Co2YZn3 in Imma; r2SCAN meta-GGA; plasma frequency 3.83 eV; rms Fermi velocity 4.61 ×10⁵ m/s; resistivity times mean free path 17.7 ×10⁻¹⁶ Ω m²; lowest plasma frequency 3.32 eV; highest plasma frequency 4.44 eV; resistivity times mean free path along best axis 12.2 ×10⁻¹⁶ Ω m²
Mg4YZn2 in Cmmm; r2SCAN meta-GGA; plasma frequency 5.29 eV; rms Fermi velocity 7.39 ×10⁵ m/s; resistivity times mean free path 14.0 ×10⁻¹⁶ Ω m²; lowest plasma frequency 4.68 eV; highest plasma frequency 5.97 eV; resistivity times mean free path along best axis 11.8 ×10⁻¹⁶ Ω m²
CoTa2V3 in R-3m; r2SCAN meta-GGA; plasma frequency 3.51 eV; rms Fermi velocity 2.98 ×10⁵ m/s; resistivity times mean free path 12.8 ×10⁻¹⁶ Ω m²; lowest plasma frequency 3.43 eV; highest plasma frequency 3.66 eV; resistivity times mean free path along best axis 11.8 ×10⁻¹⁶ Ω m²
Nb5Pt3 in Cmmm; r2SCAN meta-GGA; plasma frequency 4.27 eV; rms Fermi velocity 4.13 ×10⁵ m/s; resistivity times mean free path 12.1 ×10⁻¹⁶ Ω m²; lowest plasma frequency 3.44 eV; highest plasma frequency 4.72 eV; resistivity times mean free path along best axis 10.5 ×10⁻¹⁶ Ω m²
AlAuZr2 in Pmmm; r2SCAN meta-GGA; plasma frequency 5.16 eV; rms Fermi velocity 5.37 ×10⁵ m/s; resistivity times mean free path 10.5 ×10⁻¹⁶ Ω m²; lowest plasma frequency 3.49 eV; highest plasma frequency 6.78 eV; resistivity times mean free path along best axis 6.31 ×10⁻¹⁶ Ω m²
AlCuPd4 in C2/m; r2SCAN meta-GGA; plasma frequency 6.08 eV; rms Fermi velocity 7.92 ×10⁵ m/s; resistivity times mean free path 10.7 ×10⁻¹⁶ Ω m²; lowest plasma frequency 5.60 eV; highest plasma frequency 6.61 eV; resistivity times mean free path along best axis 8.99 ×10⁻¹⁶ Ω m²
BiSbTi in Fmmm; r2SCAN meta-GGA; plasma frequency 1.87 eV; rms Fermi velocity 3.28 ×10⁵ m/s; resistivity times mean free path 49.8 ×10⁻¹⁶ Ω m²; lowest plasma frequency 1.70 eV; highest plasma frequency 2.12 eV; resistivity times mean free path along best axis 40.7 ×10⁻¹⁶ Ω m²
Au2RhY in I4/mmm; r2SCAN meta-GGA; plasma frequency 3.70 eV; rms Fermi velocity 5.71 ×10⁵ m/s; resistivity times mean free path 22.2 ×10⁻¹⁶ Ω m²; lowest plasma frequency 3.36 eV; highest plasma frequency 4.32 eV; resistivity times mean free path along best axis 16.5 ×10⁻¹⁶ Ω m²